First-principles data

initially bare Ru(0001), after adsorbing 15.9 Br per nm², reaction 1/2 Br2(g) → Br(surface), 0.76 nm² cell by rev-vdW-DF2//r²SCAN+rVV10 (remark: r2SCAN+rVV10 missed its lab check; a rebuilt layer, which a real surface needn't reach) => avg. reaction energy, zero to current coverage -1.09 eV, mean energy of reaction for raising the coverage from 11.9 per nm² to this value -0.17 eV
aluminum (110) surface, bare before adsorption, with 6.7 × 10¹⁴ Br atoms/cm² adsorbed, reaction Br(g) → Br(surface), surface area of 0.90 nm² per cell by RPBE//r²SCAN+rVV10 (remark: r2SCAN+rVV10 missed its lab check) => avg. reaction energy, zero to current coverage -2.74 eV